Simulation summary

Formula & Space group & Method & Reflectance (450 nm) [%] & Reflectance (550 nm) [%] & Reflectance (633 nm) [%] & Reflectance (650 nm) [%] \\
\hline
Ti2Ir5Si & Pbam & DFT-r2SCAN & 59 & 56 & 55 & 55 \\